DFT results

DFT-r2SCAN gives InAl3O6 (Cm) an E_form of -2.83 eV atom⁻¹. DFT-HSE06 gives rhombohedral Rb2MoWBr12 (rubidium molybdenum tungsten bromide) (R-3m) a calculated E_gap of 0.64 eV. SevenNet-0 (machine-learned potential) gives O substituting for N (site 2 of 3) in In6N3PAs2 (Cm) (1 in 9) a substitution energy E_sub of -2.65 eV. DFT-HSE06 gives the (100) surface of orthorhombic EuCoO3 (europium cobalt oxide) (Pnma) (10.6 Å thin film) (remark: doubtful) a calculated E_gap of 2.11 eV.